Compound, Space group, Case, Theory, Remark, K_0 [GPa], lab value
Pt2HfSe5Te, "P3m1, #156", -, r²SCAN+rVV10, -, 39, -
AlNi7, "Fm-3m, #225", -, SevenNet-0 (machine-learned potential), -, 193, -
AlCo2Ta2, "P4/mbm, #127", -, PET-OMat-S (machine-learned potential), -, 190, -
PbCu2SrSb2, "P-3m1, #164", -, DFT-LDA, -, 64, -
InB2NSb2, "P3m1, #156", -, r2SCAN meta-GGA, -, 98, -
Ir4N, "Pm-3m, #221", -, DFT (PBEsol), doubtful: two programs disagree under PBEsol, 340, -
Ni5Ti, "C2/m, #12", -, MEAM (force field), -, 163, -
Ti8Ni3Ag, P4/mmm, -, r2SCAN meta-GGA, -, 142, -
Ne, P63/mmc, at 1.5 GPa, r²SCAN+D3(BJ), -, 14, "Ne (solid, Fm-3m) at ambient pressure: bulk modulus 1 GPa"
GaIn6Sr2, "P-3m1, #164", with the lattice vectors of Sr2In6Sn, MACE-MPA-0 (machine-learned potential), -, 23, -
Rb2CuRhF6, Fm-3m, -, PET-MAD-S 1.6+D3(BJ) (machine-learned potential), -, 74, -
Al4CoRu2, "P4/mmm, #123", -, HSE06 hybrid DFT, -, 175, -